Within HSE06 hybrid DFT, substitutional osmium on the zirconium site in monoclinic ZrO$_2$ (charge +1, spin 3/2, about C1 symmetry, nucleus: Os with 6 O at 1.90 to 2.04 Å, part of the defect and with the most spin) (remark: transition-metal guests' couplings missed their lab check; the orbital term is left out, and may be large; the isotropic part lacks core polarization; in a test radical the isotropic part was over 25% off the all-electron value) is found to have a b(¹⁸⁹Os) (with A∥ = a + 2b) of 5.06 MHz.